DFT results

When NaSnBiAs2 (R3m) is calculated with r2SCAN+rVV10, the volume is 27.1 Å³ per atom.
We ran HSE06 on Al4P2S3 (Cmc21) and found that its volume is 21.7 Å³ per atom.